Simulation summary

DFT-HSE06 predicts that the neutral Br vacancy (Vac<sub>Br</sub>) (next to 3 V) in monoclinic V<sub>2</sub>MnBr<sub>6</sub> in No. 12 (27-atom cell, from the pure elements) (remark: not the ground state; doubtful: it includes the strain energy of another functional's geometry) has an E<sub>form</sub> of 3.74 eV.
PET-OMAD-S (machine-learned potential) predicts that monoclinic Ca<sub>2</sub>ZrSnS<sub>6</sub> in No. 14 (remark: without LO-TO splitting) has a highest Γ-point phonon frequency of 366 1/cm.
DFT-r2SCAN gives the (100) surface of tetragonal Pd<sub>5</sub>Ni<sub>2</sub> in No. 139 (6.7 Å film) an electronic density of states near the Fermi level (within about 0.2 eV) of 1.069 states/eV per atom, a spin polarisation near the Fermi level of -53.83 % and a largest local spin magnetic moment μ<sub>spin</sub> of 1.012 μ_B.
DFT-r2SCAN predicts that hexagonal FeCo<sub>5</sub>Ge<sub>3</sub> in No. 193 has a unit cell dimension a of 7.037 Å and a c lattice constant of 4.910 Å.
r2SCAN+rVV10 gives the neutral Ti vacancy (VTi) (site 3 of 3) in hexagonal MgTi<sub>5</sub> in No. 187 (24-atom cell) an electronic density of states near the Fermi level (within about 0.4 eV) of 1.129 states/eV per atom.
DFT-PBEsol gives neutral antisite S on the Cd sublattice (SCd) (site 5 of 6) in orthorhombic Cd<sub>8</sub>S<sub>7</sub>Se in No. 25 (32-atom cell) a calculated largest gap near E<sub>F</sub> of 0.608 eV and a calculated energy separation between the highest filled and lowest empty states of 0.608 eV.
DFT-PBEsol predicts that Zn substituting for In (ZnIn) in chalcopyrite InGaSb<sub>2</sub> (1 in 8) has an energy of substitution of 0.31 eV.
DFT-r2SCAN gives the neutral As vacancy (VAs) in tetragonal BaCuAsS<sub>4</sub> in No. 82 (28-atom cell) a total spin magnetic moment of the cell of 1 μ_B and a largest local spin magnetic moment μ<sub>spin</sub> of 0.250 μ_B.
DFT-PBEsol gives the (110) surface of triclinic AuCuSn<sub>3</sub> in No. 2 (7.6 Å film) an electronic density of states near the Fermi level (within about 0.2 eV) of 0.368 states/eV per atom.
AM05 predicts that hexagonal Mg<sub>3</sub>In in No. 194 has a cell volume per atom of 22.1 Å³/atom.
DFT-PBEsol gives the (010) surface of orthorhombic Mn<sub>3</sub>Ru<sub>2</sub>CoAs<sub>3</sub> in No. 38 (16.5 Å film) a magnetic moment of 1.27 μB per atom.
HISS+SOC predicts that a thin (11-20)-oriented layer of KTl (about 11 Å thick, with Hg for the outermost Tl) has a calculated band gap of 0.00 eV.